1. W3MoTe6Se2 [No. 187]: r²SCAN+rVV10 shifted to the HSE06 gap long-wavelength index of refraction 3.79, electronic part of the relative permittivity (ε_el) 14.4, n(589 nm) 4.41, birefringence Δn at long wavelengths 0.766, birefringence value (Δn) at λ = 589 nm 0.949, direct optical absorption onset E_onset at 1 μm⁻¹ 1.40 eV
2. alpha-quartz-type beryllium fluoride: r²SCAN shifted to the HSE06 gap long-wavelength index of refraction 1.33, electronic part of the relative permittivity (ε_el) 1.76, n(589 nm) 1.33, birefringence Δn at long wavelengths 0.001, birefringence value (Δn) at λ = 589 nm 0.001, Abbe coefficient 160; vs experimental value: BeF2 (amorphous): refractive index 1.3 (at 1-1.5 um wavelength)
3. Ca3Sn2S7 [No. 55]: r²SCAN shifted to the HSE06 gap long-wavelength index of refraction 2.52, electronic part of the relative permittivity (ε_el) 6.33, n(589 nm) 2.78, birefringence Δn at long wavelengths 0.175, birefringence value (Δn) at λ = 589 nm 0.246, direct optical absorption onset E_onset at 1 μm⁻¹ 1.86 eV
4. C9H14N2O2S2 [No. 2]: r²SCAN+rVV10 shifted to the HSE06 gap long-wavelength index of refraction 1.75, electronic part of the relative permittivity (ε_el) 3.06, n(589 nm) 1.79, birefringence Δn at long wavelengths 0.236, birefringence value (Δn) at λ = 589 nm 0.274, Abbe coefficient 23